First-principles data

We ran optPBE-vdW on the (11-20) facet of YNi$_4$GaAl$_2$ intermetallic [R-3m] (8.0 Å film) and found that its density of states within about 0.2 eV of the Fermi level is 0.607 states/eV per atom.
When Pd4AuZn5 [P4/mmm] is calculated with r²SCAN+rVV10+SOC, the density of states within about 0.2 eV of the Fermi level is 0.258 states/eV per atom.
We ran DFT (PBEsol) on the CuMoO$_4$-III(010) surface [P-1] (14.5 Å film) (remark: not the ground state; doubtful: two programs disagree under PBEsol) and found that its density of states within about 0.2 eV of the Fermi level is 0.245 states/eV per atom and its largest spin moment on one atom is 0.596 μB.
We ran DFT (LDA) on the neptunium sulfide NpS [Fm-3m] and found that its density of states within about 0.2 eV of the Fermi level is 3.099 states/eV per atom, its mean Fermi velocity is 1.063 10⁵ m/s, its spin polarisation near the Fermi level is 79.51 % and its largest spin moment on one atom is 3.117 μB. In the lab, it shows an ordered moment of 0.9 μB (NaCl type, for Np).
When the (010) facet of Zr$_2$CoGa intermetallic [P2$_1$/m] (7.5 Å film) is calculated with DFT (LDA), the density of states within about 0.2 eV of the Fermi level is 0.989 states/eV per atom.
We ran SOGGA on the (110) facet of Ti$_3$Co$_2$Cu intermetallic [P4/mmm] (4.2 Å film) and found that its density of states within about 0.2 eV of the Fermi level is 1.053 states/eV per atom and its largest spin moment on one atom is 0.000 μB.
We ran MS-PBEl on a (100)-oriented film of PdCu$_8$ intermetallic (about 12 Å thick ({110} on the underlying cubic axes), with Au for the outermost Cu) and found that its density of states within about 0.2 eV of the Fermi level is 0.288 states/eV per atom.
When the (100) facet of MnFeAl$_2$ intermetallic [I-4m2] (3.6 Å film) is calculated with DFT (r2SCAN), the density of states within about 0.2 eV of the Fermi level is 0.602 states/eV per atom, the spin polarisation near the Fermi level is -5.68 % and the largest spin moment on one atom is 3.459 μB.
When the (001) facet of AuCu intermetallic [I4$_1$/amd] (12.0 Å film) is calculated with vdW-DF3-opt2 (remark: doubtful), the density of states within about 0.2 eV of the Fermi level is 0.361 states/eV per atom.
When the (100) facet of barium ruthenium phosphide BaRuP [P4/nmm] (6.0 Å film) is calculated with hybrid DFT (HSE06), the density of states within about 0.2 eV of the Fermi level is 0.479 states/eV per atom.
When the (10-10) facet of CaMgCu intermetallic [P-62m] (13.0 Å film) is calculated with DFT (PBEsol) (remark: doubtful), the density of states within about 0.2 eV of the Fermi level is 0.648 states/eV per atom.
We ran DFT (PBEsol) on the (0001) facet of TaSn$_2$ intermetallic [P6$_4$22] (9.8 Å film) and found that its density of states within about 0.2 eV of the Fermi level is 1.026 states/eV per atom.
We ran N12 on Hf$_5$Zn$_3$ intermetallic [P4/mmm] and found that its density of states within about 0.2 eV of the Fermi level is 0.656 states/eV per atom.
We ran DFT (r2SCAN) on the (11-20) facet of titanium indium nitride Ti$_2$In$_2$N [R-3m] (7.8 Å film) and found that its density of states within about 0.2 eV of the Fermi level is 0.687 states/eV per atom.
We ran vdW-DF-C09 on La$_3$Ag$_2$Al$_4$ intermetallic [C2/m] and found that its density of states within about 0.2 eV of the Fermi level is 0.707 states/eV per atom.
When the (001) facet of Ru$_5$Rh intermetallic [C2/m] (8.5 Å film) is calculated with DFT (PBEsol), the density of states within about 0.2 eV of the Fermi level is 1.232 states/eV per atom.